## C17H19NO3 [P21]
r2SCAN+rVV10 results
formation energy relative to the convex hull: 182 meV atom⁻¹
E_coh: 4.90 eV/atom
mass density: 1.36 g/cm^3

## YMo6Se4S4 [P1]
r²SCAN results
unscreened plasma frequency: 1.16 eV
rms Fermi velocity ⟨v_F²⟩^(1/2): 1.38 ×10⁵ m/s
ρ·λ: 53.7 ×10⁻¹⁶ Ω m²
min. plasma freq.: 0.80 eV
largest intraband plasma frequency: 1.56 eV
product of resistivity and electron mean free path along the most favourable axis: 29.6 ×10⁻¹⁶ Ω m²

## cubic Rb₂PbMgF₆ [Fm3̄m]
r²SCAN results
formation energy relative to the convex hull: 19 meV atom⁻¹
E_coh: 4.24 eV/atom
mass density: 5.03 g/cm^3
energy of formation including the spin-orbit interaction: -3.069 eV/atom

## HfCoPt6 [P4/mmm]
r²SCAN results
mean atomic volume: 15.3 Å3/atom

## monoclinic BaCuS₃ [P2₁]
r2SCAN+rVV10 results
400–700 nm absorption cross section per volume of a sphere in water in the small-particle limit: 6.8 μm²/μm³
700–1350 nm absorption cross section per volume of a sphere in water in the small-particle limit: 10 μm²/μm³

## orthorhombic Cs₂LiTiCl₆ [Immm]
r2SCAN+U+rVV10 results
electron DOS effective mass: 2.7 m0
effective density of states in the conduction band at room temperature: 1.1e+20 per cm³
CB1–CB2 separation within the CBM spin channel: 0.03 eV
ΔE from CBM to opposite-spin CBM: 0.66 eV
effective mass of a hole (m*_h): 4.3 m0
valence band DOS mass: 2.4 m0

## triclinic BaCaLaBiO₆ [P1̄]
HSE results
calculated VBM–CBM gap: 3.43 eV

## HfPdCuSi2 [I-4m2]
r²SCAN results
elastic modulus c11: 226 GPa
elastic modulus c12: 135 GPa
elastic modulus c13: 136 GPa
elastic modulus c33: 279 GPa
elastic modulus c44: 84.2 GPa
elastic modulus c66: 95.7 GPa

## La2Au4ZnGa3 [P-4m2]
r²SCAN results
K_0: 101 GPa

## tetragonal RaCu₂S₂ [I4/mmm]
r2SCAN+SOC results
spin-orbit-induced spin splitting in the valence band: 0.00 meV
valence-band spin-splitting coefficient α: 0.00 eV Å
spin splitting Δ_CB: 0.00 meV
conduction band spin splitting parameter α_c: 0.00 eV Å

## orthorhombic VZn [Cmme]
r²SCAN results
average volume of vanadium atoms by Bader partitioning: 12.5 Å3
average volume of zinc atoms by Bader partitioning: 14.4 Å3

## monoclinic RbBeSnCl₅ [C2/c]
r2SCAN+rVV10 results
m_e*[010]: 1.2 m0
conduction-band effective mass at 10° from [101̄]: 1.5 m0
conduction-band effective mass at 6° from [101]: 2.9 m0

## orthorhombic Sr₂US₄ [Pbam]
r2SCAN+rVV10 results
VB effective density of states at room temperature: 2.6e+20 per cm³
separation of the two highest valence bands in the VBM spin channel: 0.00 eV
ΔE to VB top of opposite spin: 1.57 eV

## tetragonal Rb₂PtI₂Cl₄ [I4/mmm]
r2SCAN+rVV10 results
average electron effective mass: 0.34 m0

## Li2ZnN2H2 [Pbcn]
r²SCAN results
energy separation ΔE to the next valence band: 0.23 eV

## tetragonal NiPdPtAu [P4mm]
r²SCAN results
magnetic polarization J: 0.32 T
spin polarization at the Fermi level: -55 %